DFT results

Formula & Case & Method & Remark & Bader charge on the reacting La atom in the transition state [e] & Bader charge on the reacting O atom in the transition state [e] & Bader charge on the reacting Hf atom in the transition state [e] & Bader charge on the reacting N atom in the transition state [e] \\
\hline
bare hexagonal La2O3(0001) & reaction Hf(NMe2)4 → Hf(NMe2)3* + NMe2* (dissociative adsorption), 1.20 nm² cell & r2SCAN+rVV10 & the saddle may be that of another motion & 2.07 & -1.38 & 2.42 & -1.20 \\